DFT results

Formula & Symmetry & Case & Theory & Result \\
\hline
cubic tantalum & Im-3m & randomly placed Ge atoms on Ta sites, 3.0 per 100 lattice sites & GGA-PBEsol & minimum interatomic distance r_min for Ge-Ge pairs 3.17 Å; minimum interatomic distance r_min for Ge-Ta pairs 2.73 Å; minimum interatomic distance r_min for Ta-Ta pairs 2.76 Å \\
Ir & Fm-3m & randomly placed Ge atoms on Ir sites, 2.9 per 100 lattice sites & GGA-PBEsol & minimum interatomic distance r_min for Ge-Ge pairs 2.90 Å; minimum interatomic distance r_min for Ge-Ir pairs 2.61 Å; minimum interatomic distance r_min for Ir-Ir pairs 2.67 Å \\